Computed values

When Ba3Mn4Zn4As4Te5 (I-4m2) is calculated with r²SCAN+rVV10, the ρ_calc is 5.55 g/cm^3, the decomposition energy (negative if stable) is 79 meV atom⁻¹, the cohesive energy (E_coh) is 3.45 eV per atom and the DOS(E_F) is 0.09 per eV per atom.
We ran DD-r²SCANH with spin-orbit coupling on cubic BaO (P4̄3m) and found that its DD-r2SCANH minimum direct gap minus fundamental gap is 0.00 eV.